DFT results

r²SCAN gives the (010) face of ordered Ga₀.₂Al₀.₈P₀.₄Sb₀.₆ [Cm, monoclinic] (6.2 Å thick film) an ionization potential (IP) of 5.3 eV.
HSE predicts that the (11-20) face of KPtO₆I [P312, trigonal] (5.2 Å thick film) has an ionization potential (IP) of 7.2 eV.
HSE predicts that a sheet of Pt3TeS2Se3 (remark: doubtful) has an ionization potential (IP) of 5.9 eV.
r2SCAN+D3(BJ)-ATM predicts that the (101) surface of HfO2 [P42/nmc] (11.7 Å film) has an ionization potential (IP) of 7.1 eV.
rVV10 predicts that an ultrathin sheet of ordered BiSbSe₁.₅Te₁.₅ [P2/m, monoclinic] (1-layer) has an ionization potential (IP) of 5.5 eV.
SCAN predicts that the (100) surface of Zn2SiO4 [I-42m] (11.8 Å film) has an ionization potential (IP) of 8.0 eV.
HSE gives the (11-20) face of MgPbSnSe₃ [P3m1, trigonal] (8.3 Å thick film) an ionization potential (IP) of 5.2 eV.
HSE predicts that the (010) surface of MgCdSSe [Cm] (6.3 Å film) has an ionization potential (IP) of 6.6 eV.